Calculations on monoclinic ordered LiTa0.5Nb0.5O3 (space group C2) with GGA-PBEsol (remark: doubtful: the cell and its end members may not have kept one structure) yield an enthalpy of mixing ΔH_mix from the C2/m end members LiNbO3 and LiTaO3 of 0.688 meV per atom.